First-principles data

| Crystal | Space group | Case | Method | Remark | Result |
|---|---|---|---|---|---|
| cubic gallium arsenide (GaAs) | F-43m, cubic | carbon on a gallium site at a coherent twin boundary (CTB) on (111), polar rotation twin boundary, defect charge +1, with respect to the same defect in the bulk on the lower-energy side | PBEsol on rescaled r2SCAN geometries (VASP) | not checked against measurements; uncertain by about 0.005 eV from the potential step across the fault | site energy at 1.2 Å from the fault center toward the anion face (hexagonal stacking) 0.018 eV; segregation energy in a cubic-stacked layer 2.0 Å from the fault centre towards the cation face -0.039 eV |
| cubic silver (Ag) | Fm-3m, cubic | antimony on a silver site at a coherent twin boundary (CTB) on (111), relative to the bulk site | r2SCAN (VASP) | not checked against measurements | E_seg (hexagonal stacking, 0.0 Å from the fault midplane) -0.030 eV; site energy at 2.4 Å from the fault center (cubic stacking) -0.018 eV; site energy at 4.8 Å from the fault center (cubic stacking) -0.001 eV |
| Ge | Fd-3m | P on Ge's site at the intrinsic stacking fault on (111), charge 0, with its carrier, as in a heavily doped crystal, relative to its site in the bulk | r2SCAN (VASP) | not checked against measurements | E_seg (hexagonal stacking, 0.4 Å from the fault midplane) -0.041 eV; E_seg (hexagonal stacking, 2.9 Å from the fault midplane) -0.020 eV; site energy at 3.7 Å from the fault center (cubic stacking) -0.035 eV; site energy at 10.3 Å from the fault center (cubic stacking) -0.005 eV |
| cubic aluminum (Al) | Fm-3m, cubic | Pb_Al at the ISF on the (111) plane, relative to the bulk site | PBEsol on rescaled r2SCAN geometries (VASP) | not checked against measurements | E_seg (hexagonal stacking, 1.2 Å from the fault midplane) -0.129 eV; site energy at 3.5 Å from the fault center (cubic stacking) -0.020 eV |
| SiC | P63mc | Si on C's site at the triple Shockley stacking fault (5,3) on (0001), 4H polytype, Zhdanov numbers counted towards the Si face, charge 0, relative to its cubic site in the bulk | PBEsol on rescaled r2SCAN geometries (VASP) | not checked against measurements | segregation energy in a cubic-stacked layer 0.9 Å from the fault centre towards the cation face 0.006 eV; relative defect energy ΔE at a cubic (k) site 1.6 Å from the fault mid-plane towards the anion-polar face 0.040 eV |
| Si | Fd-3m | Bi on Si's site at the intrinsic stacking fault on (111), charge +1, relative to its site in the bulk | r2SCAN (VASP) | not checked against measurements | E_seg (hexagonal stacking, 0.4 Å from the fault midplane) -0.069 eV; E_seg (hexagonal stacking, 2.8 Å from the fault midplane) -0.061 eV; site energy at 3.6 Å from the fault center (cubic stacking) -0.005 eV; site energy at 5.9 Å from the fault center (cubic stacking) 0.004 eV; site energy at 9.8 Å from the fault center (cubic stacking) 0.000 eV |
| hexagonal ruthenium (Ru) | P6_3/mmc, hexagonal | solute element Ag at the (0001)-oriented free surface, unreconstructed vicinal (01-19) surface, close-packed A-type step (square microfacet), alternating A and B steps, average terrace width 10.5 Å, one Ag per 8.1 Å of step length, relative to Ag substituting for a surface-layer Ru atom at the terrace center | RPBE on rescaled PBEsol geometries | not checked against measurements; a single point with large forces left, so relaxing it would change the energy | substitutional site energy at a step-edge Ru position -0.47 eV; E_site (solute replacing top-layer Ru at the step foot) 0.52 eV; site energy E_site as an adatom attached to the step edge (bulk reference for the extra host Ru atom) -0.58 eV; E_site (solute adatom on the terrace, μ_Ru = E_bulk per atom) -0.11 eV |
| cubic indium phosphide (InP) | F-43m, cubic | As_P at the ISF on the (111) plane, q = 0, with respect to the same defect in the bulk | HSE06 on r2SCAN geometries (VASP) | not checked against measurements | site energy at 0.4 Å from the fault center toward the anion face (hexagonal stacking) 0.001 eV; E_site at d = 3.0 Å from the fault center (cation-face side, hexagonal layer) 0.000 eV |